Simulation summary

| Crystal | Symmetry | Case | Functional | Remark | Result |
|---|---|---|---|---|---|
| amorphous In-Ga-Zn oxide (In:Ga:Zn = 1:1:4) | - | In atom (bonded to 5 O; 3.67 Å from the defect) at interstitial H (charge -1; as H on metal; nearest metals Zn at 1.7 Å, In at 1.8 Å, Zn at 2.6 Å, Ga at 3.2 Å and Zn at 3.2 Å) | r2SCAN | not checked against measurements; a learned potential made the glass; usually not the lowest form at this charge; without the cell's charged background, about 0.2 eV higher per unit of positive charge; with the core hole its sign may differ | In 1s XPS binding energy shift (initial-state approximation) referenced to the mean of all In sites in the defect-free film 0.29 eV; ΔEB(In 1s, initial state) with respect to the same site in the defect-free cell -0.06 eV |
| Sc vacancy on Al-terminated L12 Al3Sc(210) | - | lowest-energy termination, no surface reconstruction | PBEsol | not checked against measurements; its lowest form is Al vacancy plus Sc vacancy plus Al adatom; a lower form of the defect may exist; this ideal face wouldn't be stable in equilibrium | E_f^eff at 300 °C (relative to stoichiometric bulk) 0.64 eV |
| atomic hydrogen adsorbed on rhodium (111) with oxygen preadsorbed at 6.0 atoms/nm² | - | supercell area of 1.01 nm² | rev-vdW-DF2 | this method missed its lab check on clean surfaces | energy of formation from H₂(g) -0.31 eV; ΔΔE_ads vs. clean surface (positive = weaker binding) 0.21 eV |
| molybdenum diphosphide (MoP₂) | Cmc2₁, No. 36 | r2SCAN-relaxed structure, a < c < b | r2SCAN + SOC + Boltzmann transport with a constant mean free path | not checked against measurements | transverse ordinary magnetoresistance Δρ/ρ0 (three-axis mean, B × mean free path = 100 T·nm) 0.48 %; transverse ordinary magnetoresistance Δρ/ρ0 (three-axis mean, B × mean free path = 1000 T·nm) 27 %; longitudinal orbital magnetoresistance Δρ/ρ at Bℓ = 100 T nm, averaged over three axes 0.073 %; longitudinal orbital magnetoresistance Δρ/ρ at Bℓ = 1000 T nm, averaged over three axes 3.9 % |
| wurtzite AlN | P63mc | W on Al's site, charge +1, 2 unpaired electrons, no free-carrier scattering, 1e20 defects/cm³ | HSE06 (partly with r2SCAN force constants) + T-matrix and Boltzmann transport | the same calculation in r2SCAN missed its lab check on dopants that give free carriers; the defect's scattering is probably a little low; leaves out scattering by the defect's spin or reorientation | phonon thermal conductivity normal to the c-axis at 300 K 105 W/(m·K); lattice contribution to the thermal conductivity in the c direction at 300 K 110 W/(m·K) |
| conversion of Co(cyclo[CCHCHCHCH])* to Co* and cyclo[CCHCHCHCH]* on CoAl(110) with both Al and Co in the terminating layer | - | - | harmonic transition-state theory on optB88-vdW//rev-vdW-DF2 | the same calculation in rev-vdW-DF2 missed its lab check on barriers; the saddle has no imaginary mode on a rigid slab | log10 of the forward rate constant in s⁻¹ at 200 °C 6.2; log10 of the forward rate constant in s⁻¹ at 300 °C 7.4; log10 of the forward rate constant in s⁻¹ at 400 °C 8.3 |
| bare (010) surface of NiSi (space group Pnma, b < a and b < c) | - | N atom (bonded to 2 Si and 2 Ni of the surface) of reacted NF3 (split into N (on Ni and Si) and 3 × F (on Si)), coverage 0.89 × 10¹⁴ cm⁻² | PBEsol ΔSCF on r2SCAN+rVV10 geometries | its lab check passed, but had no case like this; the thin slab distorts; the surface is metastable, as it has a lower form; other products may be lower | N 1s XPS peak position on a Fermi-referenced binding-energy scale calibrated with one measured line 397.08 eV |
| amorphous 10:1:1 indium-gallium-zinc oxide | - | O atom (bonded to 4 In at 2.09 to 2.26 Å), defect-free, melt-quenched sample 2 | r2SCAN | such values missed their lab check; a learned potential made the glass | ¹⁷O quadrupole coupling C_Q (eQV_zz/h) 1.15 MHz; EFG asymmetry parameter η 0.69 |
| amorphous InGaZnO4 (cooled at 3 K/ps) | - | O atom (bonded to 3 In; 3.56 Å from the defect) at interstitial H (charge -1; as a hydroxyl; nearest metals In at 2.3 Å, Ga at 2.5 Å, In at 2.5 Å, Ga at 2.8 Å and Zn at 3.0 Å) | r2SCAN | such values missed their lab check; a learned potential made the glass; metals trap two of the electrons, and in HSE06 such forms are almost never as stable as charge +1 | ¹⁷O quadrupole coupling C_Q (eQV_zz/h) 4.53 MHz; EFG asymmetry parameter η 0.57 |
| amorphous SiO2 with 4.1 OH per nm² | - | reaction [C2H3O2]* + RuCp2 → C5H5* + [C2H3O2]Ru(C5H5) (RuCp2 = bis(cyclopentadienyl)ruthenium) at a full inhibitor layer of acetic acid (bound by AcOH + OH* → C2H3O2* + H2O; 3.4 per nm²), 1.45 nm² cell | HSE06-D3(BJ)//r2SCAN+rVV10 | not checked against measurements; one patch of a glass that a learned potential made; the slab has a lower form | ΔEr for forming the adsorbed products from the non-interacting reactants 1.43 eV |
| hydrolysis of the Si-Si bond in Si(SiH₃)₂(OH)-SiH₃ (a cluster model of silicon) in aqueous solution | - | associative pathway in pure water, 4 extra explicit H2O | LC-ωPBE-D3(BJ)/SMD//B3LYP-D4 | this method missed its lab check; the change with temperature is unreliable | decadic logarithm of the Eyring–Polanyi rate per bond in s⁻¹ at 80 °C in neat water -5.5; decadic logarithm of the Eyring–Polanyi rate per bond in s⁻¹ at 160 °C in neat water -3.8 |
| amorphous indium gallium oxide with an atomic In:Ga ratio of 1:5 | - | Ga atom (bonded to 4 O; 3.66 Å from the defect) at interstitial H (charge -1; as H on metal; nearest metals Ga at 1.5 Å, Ga at 2.5 Å, In at 2.5 Å, Ga at 3.0 Å and Ga at 3.2 Å) | HSE06 on r2SCAN geometries | such values missed their lab check; a learned potential made the glass; usually not the lowest form at this charge; includes a lasting rearrangement of the glass | C_Q(⁷¹Ga) -20.1 MHz |
| Cd replacing Al at the Σ5 [001](210) symmetrical tilt boundary of fcc Al | - | one Cd per 0.18 nm² of grain boundary, 0 K tensile test along the boundary normal without Poisson contraction, 32-site bicrystal, smallest width 4.0 Å, boundary separation 15 Å, strain referenced to the pristine bicrystal length, tensile positive | PBEsol | - | normal stress at 0% strain -2.0 GPa; normal stress at 3% strain 1.3 GPa; normal stress at 6% strain 3.9 GPa; normal stress at 9% strain 5.7 GPa; normal stress at 12% strain 7.2 GPa; normal stress at 15% strain 8.1 GPa |
| SiCl₂F₂* dissociation into SiClF₂* and Cl* on the Si-terminated C49-TiSi₂(021) surface (a < c < b) | - | - | harmonic transition-state theory on RPBE//rev-vdW-DF2 | the saddle is mainly another motion than the bond's breaking | log10 of the reverse reaction rate per site in s⁻¹ at unit coverages and 300 °C -0.3; log10 of the fraction of gas-phase collisions with the surface that lead to reaction at 300 °C -12.9 |
| bcc W(110) / δ-Ni2Si(010) junction | - | stack given from the bottom upwards, 9:2 matched surface cells, coherency strain up to 2.1%, azimuthal misorientation 6° between successive crystals' close-packed rows | r2SCAN | an idealized interface | interlayer separation at the W/Ni₂Si interface, W underneath 2.19 angstrom; interfacial W-Si bond length (shortest), lower W and upper Ni₂Si 2.53 angstrom; interfacial W-Ni bond length (shortest), lower W and upper Ni₂Si 2.47 angstrom |
| DMAC (AlMe2Cl) on bare Cu(110) | - | not dissociated, surface concentration 0.93E14 cm-2 | r2SCAN+rVV10 | - | d_min(Al_ads-Cu_surf) 2.50 angstrom; d_min(Cl_ads-Cu_surf) 2.32 angstrom; d_min(C_ads-Cu_surf) 2.26 angstrom; largest change in Al–Cl bond distance upon adsorption 0.310 angstrom; largest change in Al–C bond distance upon adsorption 0.099 angstrom; largest change in C–H bond distance upon adsorption 0.016 angstrom |
| amorphous indium zinc oxide with an atomic In:Zn ratio of 1:3 | - | H atom (of a hydroxyl; nearest O at 0.976 and 2.73 Å; its O has Zn at 1.96 Å (which has 4 O), In at 2.08 Å (5 O)) at interstitial H (charge -1; as a hydroxyl; nearest metals Zn at 2.4 Å, Zn at 2.4 Å, In at 2.5 Å, In at 2.6 Å and Zn at 3.4 Å) | r2SCAN | such values missed their lab check, which had only other elements; a learned potential made the glass; it may ionize in a larger cell; metals trap two of the electrons, and in HSE06 such forms are almost never as stable as charge +1 | ²H QCC (C_Q) 0.268 MHz; EFG asymmetry parameter η 0.08 |
| Ca-substituted wurtzite ZnO (8.33% cation-site substitution) | - | (0001) film, in-plane biaxial strain -3%, a single quasi-random Zn₄₄Ca₄O₄₈ configuration | r2SCAN | not checked against measurements | vL along c at constant D 6.87 km s⁻¹ |
| aqueous cleavage of the Sn-O bond of Sn(OH)3-OSi(OH)3 (a cluster model of a silicate of Sn) by acid hydrolysis with H3O⁺ | - | hydrolysis in 1 M etchant with 3 extra explicit solvent waters | ωB97M-V/C-PCM//B3LYP-D4 | this method missed its lab check; the change with temperature is unreliable; the metal has fewer neighbors than in many solids, so may react far more easily than its film; the metal may hold too few waters; ωB97M-V's barriers on metals are below measured ones; forms with a further bridge, which can be much lower, were left out | common logarithm of the transition-state theory (TST) rate per bond per second in 1 molar etchant at 80 °C 4.2; common logarithm of the transition-state theory (TST) rate per bond per second in 1 molar etchant at 160 °C 5.8 |
| InAs:Sn (F-43m, N_Sn = 5.6×10²⁰ cm⁻³, 3.12% of In sites) | - | ordered doping with neutral centers, lattice parameters constrained to undoped r2SCAN+rVV10 values, excluding spin-orbit coupling | r2SCAN | the same calculation in HSE06 missed its lab check | theoretical shift in band-gap energy when the undoped host is given as many electrons, balanced by a uniform positive background charge -0.008 eV |
| detachment of acac from BH₂ in BH₂OC(CH₃)(CHC(CH₃)(O))* on Ir(211), with both fragments remaining adsorbed | - | acac: acetylacetonate | rev-vdW-DF2 | this method missed its lab check; the barrier may be far too high, as the path may not begin at the reactant's lowest pose; the saddle is mainly another motion than the bond's breaking; further bonds break past the saddle | energy of the activated complex relative to the reactant in the gas phase -1.89 eV |
| Ta-site Al in amorphous Ta₃₉Al₁₄N₄₇ | - | unweighted average over sites | r2SCAN | not checked against measurements; a learned potential made the glass; some hops don't start from their lowest state; sites were chosen for an easy hop of the host's atom | solute–vacancy binding energy for an adjacent Ta vacancy (positive = attraction) -0.01 eV; energy barrier for hopping into an adjacent Ta vacancy 0.31 eV; Ea(vacancy hop) − Ea(Ta self-hop), from barrier difference minus vacancy binding -1.15 eV |
| adsorbed layer of atomic phosphorus on MoSi₂(110) (tetragonal phase, Mo/Si-terminated) | - | supercell area of 1.25 nm² | RPBE//rev-vdW-DF2 | not checked against measurements | average formation energy per adsorbate at a coverage of 0.8 nm⁻², relative to gas-phase PH₃ and H₂ -1.38 eV; average formation energy per adsorbate at a coverage of 2.4 nm⁻², relative to gas-phase PH₃ and H₂ -1.21 eV; average formation energy per adsorbate at a coverage of 5.6 nm⁻², relative to gas-phase PH₃ and H₂ -0.91 eV; average formation energy per adsorbate at a coverage of 8.0 nm⁻², relative to gas-phase PH₃ and H₂ -0.63 eV; average formation energy per adsorbate at a coverage of 11.2 nm⁻², relative to gas-phase PH₃ and H₂ -0.42 eV; average formation energy per adsorbate at a coverage of 13.6 nm⁻², relative to gas-phase PH₃ and H₂ -0.24 eV |
| surface decomposition of RuH(PF₃)* to Ru(PF₃)* + H* on the Al termination of RuAl(100) | - | - | harmonic transition-state theory on RPBE//rev-vdW-DF2 | - | log10 of the forward rate constant in s⁻¹ at 200 °C 4.8; log10 of the forward rate constant in s⁻¹ at 300 °C 6.2; log10 of the forward rate constant in s⁻¹ at 400 °C 7.1; log10 of the reverse reaction rate per site in s⁻¹ at unit coverages and 300 °C 9.2 |